Compound, System, Functional, Remark, Charge state stable throughout the bandgap of single-layer WSe2 [e]
O_i near the a-HfO2/1L-WSe2 interface, "0.2 Å into the monolayer WSe2 from interface 1, bonded to 1 Hf + 1 Se at charge 0, bonded to 3 Hf at charge -2", r2SCAN+rVV10, one site in one model; shallow levels aren't counted; the defect moves or rebonds away from this site; its depth differs with its charge, -2